Task: estimate the DFT (r2SCAN) result for Y$_3$In$_2$Ga$_3$O$_{12}$ garnet (110) (remark: perhaps lowered by a distortion).
Answer: surface formation energy 1.8 J/m²

Task: estimate the r2SCAN+rVV10 result for Cs$_5$P$_2$I (112) [I4/mcm] (remark: may be polar).
Answer: surface formation energy 0.2 J/m²

Task: estimate the r2SCAN+rVV10 result for the (01-15) surface of AgSbTe2 [R-3m] (remark: perhaps lowered by a distortion).
Answer: surface formation energy 0.4 J/m²

Q: What does DFT (r2SCAN) give for TmNiC$_2$ (111) [Amm2] (no spin)?
A: The surface formation energy is 1.6 J/m².